Calculated properties

PBEsol gives a Zn atom occupying an Al lattice site ($\mathrm{Zn_{Al}}$) in Ta$_{2}$MoAlN$_{2}$ (space group P4/nmm) (site fraction 1/8) (remark: doubtful) a substitution energy of 0.19 eV.
PBEsol gives a S atom occupying a P lattice site ($\mathrm{S_{P}}$) in PuP (plutonium phosphide) (space group Fm$\bar{3}$m) (site fraction 1/16) a substitution energy of -1.54 eV.
PET-OMat-S (machine-learned potential) predicts that a Pd atom occupying a Mn lattice site ($\mathrm{Pd_{Mn}}$) in orthorhombic MnAl$_{6}$ (site fraction 1/6) has a substitution energy of -0.54 eV.
PBEsol predicts that a Sb atom occupying a Bi lattice site ($\mathrm{Sb_{Bi}}$) in BaPd$_{4}$BiP$_{2}$ (space group P4/mmm) (site fraction 1/4) has a substitution energy of -0.44 eV.
mBEEF predicts that Ni substituting for Al in Al2O3 (space group Pbcn) (1 in 16) (remark: doubtful: it includes the strain energy of another functional's geometry) has a substitution energy of 5.76 eV.
SOGGA gives a Li atom occupying a Sn lattice site ($\mathrm{Li_{Sn}}$) in Pb$_{3}$SnSe$_{2}$Te$_{2}$ (space group P4mm) (site fraction 1/4) (remark: doubtful: it includes the strain energy of another functional's geometry) a substitution energy of -0.68 eV.
SevenNet-0 (machine-learned potential) gives a Ni atom occupying a Pt lattice site ($\mathrm{Ni_{Pt}}$) (11-fold site) in Pt$_{5}$SnP (space group P4/mmm) (site fraction 1/20) a substitution energy of -0.20 eV.
HSE06 gives a Pb atom occupying a Sn lattice site ($\mathrm{Pb_{Sn}}$) in RbSnBi (space group P6$_{3}$mc) (site fraction 1/8) (remark: doubtful: it includes the strain energy of another functional's geometry) a substitution energy of 0.00 eV.
r2SCAN+rVV10 predicts that a Ti atom occupying a Sr lattice site ($\mathrm{Ti_{Sr}}$) in SrCu$_{2}$O$_{3}$ (space group Cmmm) (site fraction 1/6) (remark: doubtful: it includes the strain energy of another functional's geometry) has a substitution energy of -0.29 eV.
PBEsol predicts that a Bi atom occupying a Te lattice site ($\mathrm{Bi_{Te}}$) (site 1 of 2) in SrCa$_{5}$Te$_{6}$ (space group C2/m) (site fraction 1/18) has a substitution energy of 2.61 eV.
LDA predicts that a Se atom occupying a Te lattice site ($\mathrm{Se_{Te}}$) (site 1 of 3) in Zn$_{7}$S$_{4}$Te$_{3}$ (space group R3m) (site fraction 1/9) (remark: doubtful: it includes the strain energy of another functional's geometry) has a substitution energy of -0.82 eV.
PET-OMAD-S (machine-learned potential) gives W substituting for Cu in Cu3Sn (space group P63/mmc) (1 in 18) a substitution energy of 1.83 eV.